DFT results

Formula  Space group  System  Method  Remark  Formation energy E$_f$ [eV]
nickel manganite (NiMn$_2$O$_4$)  Imma, No. 74  neutral v$_{\mathrm{O}}$ defect (next to 2 Mn and 2 Ni), 28-atom cell, chemical potentials of the pure elements  DFT (PBEsol)  -  3.43
As$_3$K$_2$  Fmmm, No. 69  neutral v$_{\mathrm{K}}$ defect (8-fold site), 30-atom supercell, K-rich conditions  DFT (PBEsol)  -  1.80
Ga$_9$In$_2$Mg  P4/mmm, No. 123  neutral v$_{\mathrm{In}}$ defect, 24-atom cell, chemical potentials of the pure elements  hybrid DFT (HSE06)  doubtful: it includes the strain energy of another functional's geometry  0.08
FePd$_6$Zn$_5$  C2/m, No. 12  neutral He$_{\mathrm{i}}$ defect, 24-atom cell, chemical potentials of the pure elements  PET-OMat-S (machine-learned potential)  -  4.28
Zn3Se2Te  P3m1  neutral Se-on-Te antisite, 24-atom cell, from the pure elements  DFT (PBEsol)  -  -0.62
Bi$_4$La$_2$Rh  P$\bar{4}$m2, No. 115  neutral v$_{\mathrm{Bi}}$ defect (site 3 of 3), 28-atom cell, chemical potentials of the pure elements  DFT (r2SCAN)  -  2.09
BiGaIn$_6$  P4/mmm, No. 123  neutral Bi$_{\mathrm{Ga}}$ defect, 32-atom cell, chemical potentials of the pure elements  DFT (r2SCAN)  doubtful  0.22
CrCuNi$_{14}$  P4/mmm, No. 123  neutral v$_{\mathrm{Ni}}$ defect (site 1 of 5), 32-atom cell, chemical potentials of the pure elements  DFT (r2SCAN)  -  1.69